With r2SCAN, we obtain for Sc2S3 (C2/m, no. 12) a lattice constant a of 6.402 Å, a lattice constant b of 11.07 Å, a lattice constant c of 6.370 Å, a density of 2.905 g/cm³, a mean distance to the nearest neighbour of 2.557 Å and a β of the conventional cell of 109.6 °. Experimentally, Sc2S3 (orthorhombic, Fddd) has a density of 2.91 g/cm³ (298 K).
Calculations on Fe4TiSi3 (P4/mmm) with r2SCAN yield a lattice constant a of 3.924 Å, a lattice constant c of 5.552 Å, a density of 6.904 g/cm³ and a mean distance to the nearest neighbour of 2.389 Å.